{"formula": "AsNbO₅", "sg": "P4/n", "case": "at 600 K", "xc": "r²SCAN", "a-axis κ_ph within one 100 nm crystallite [W/m·K]": 4.1, "lattice contribution to the thermal conductivity along b within one grain of size 100 nm [W/m·K]": 4.1, "κ_L along c in a single 100 nm grain [W/m·K]": 2.5}
{"formula": "cubanite (CuFe2S3)", "sg": "Pnma", "case": "at 300 K", "xc": "r²SCAN", "a-axis κ_ph within one 100 nm crystallite [W/m·K]": 3.2, "lattice contribution to the thermal conductivity along b within one grain of size 100 nm [W/m·K]": 3.1, "κ_L along c in a single 100 nm grain [W/m·K]": 3.4}
{"formula": "Sc3AsTe3", "sg": "P63/m", "case": "at 300 K", "xc": "r2SCAN+rVV10", "remark": "metallic, and in good metals electrons carry most of the heat; the lattice part leaves out scattering by electrons, so may be too high", "a-axis κ_ph within one 100 nm crystallite [W/m·K]": 1.0, "lattice contribution to the thermal conductivity along b within one grain of size 100 nm [W/m·K]": 1.0, "κ_L along c in a single 100 nm grain [W/m·K]": 3.4}
{"formula": "BCuHg₂Se₄", "sg": "I4̄", "case": "at 300 K", "xc": "r²SCAN", "a-axis κ_ph within one 100 nm crystallite [W/m·K]": 0.56, "lattice contribution to the thermal conductivity along b within one grain of size 100 nm [W/m·K]": 0.56, "κ_L along c in a single 100 nm grain [W/m·K]": 0.41}
{"formula": "AsO₃Sc", "sg": "C2/c", "case": "at 300 K", "xc": "r²SCAN", "a-axis κ_ph within one 100 nm crystallite [W/m·K]": 3.9, "lattice contribution to the thermal conductivity along b within one grain of size 100 nm [W/m·K]": 2.7, "κ_L along c in a single 100 nm grain [W/m·K]": 4.2}
{"formula": "In₂Sb₄SnZn", "sg": "I4̄2m", "case": "at 300 K", "xc": "r2SCAN+rVV10", "a-axis κ_ph within one 100 nm crystallite [W/m·K]": 4.5, "lattice contribution to the thermal conductivity along b within one grain of size 100 nm [W/m·K]": 4.5, "κ_L along c in a single 100 nm grain [W/m·K]": 4.1}
{"formula": "YOCl", "sg": "R-3m", "case": "at 600 K", "xc": "r2SCAN+rVV10", "a-axis κ_ph within one 100 nm crystallite [W/m·K]": 6.7, "lattice contribution to the thermal conductivity along b within one grain of size 100 nm [W/m·K]": 6.7, "κ_L along c in a single 100 nm grain [W/m·K]": 0.58}
{"formula": "phenakite-type BeN₄P₂", "case": "at 300 K", "xc": "r²SCAN", "a-axis κ_ph within one 100 nm crystallite [W/m·K]": 20, "lattice contribution to the thermal conductivity along b within one grain of size 100 nm [W/m·K]": 20, "κ_L along c in a single 100 nm grain [W/m·K]": 38}
{"formula": "La₂O₅Si", "sg": "C2/c", "case": "at 600 K", "xc": "r²SCAN", "a-axis κ_ph within one 100 nm crystallite [W/m·K]": 1.2, "lattice contribution to the thermal conductivity along b within one grain of size 100 nm [W/m·K]": 0.95, "κ_L along c in a single 100 nm grain [W/m·K]": 1.1}
{"formula": "H₂O₃V", "sg": "C2/c", "case": "at 600 K", "xc": "r2SCAN+U+rVV10", "a-axis κ_ph within one 100 nm crystallite [W/m·K]": 5.2, "lattice contribution to the thermal conductivity along b within one grain of size 100 nm [W/m·K]": 8.1, "κ_L along c in a single 100 nm grain [W/m·K]": 9.1}
{"formula": "PrS₆TbYb₂", "sg": "P2₁/m", "case": "at 300 K", "xc": "r2SCAN+rVV10", "a-axis κ_ph within one 100 nm crystallite [W/m·K]": 1.9, "lattice contribution to the thermal conductivity along b within one grain of size 100 nm [W/m·K]": 4.0, "κ_L along c in a single 100 nm grain [W/m·K]": 2.3}
{"formula": "Cd2SnGeAs4", "sg": "I-4", "case": "at 300 K", "xc": "r2SCAN+rVV10", "a-axis κ_ph within one 100 nm crystallite [W/m·K]": 2.8, "lattice contribution to the thermal conductivity along b within one grain of size 100 nm [W/m·K]": 2.8, "κ_L along c in a single 100 nm grain [W/m·K]": 2.5}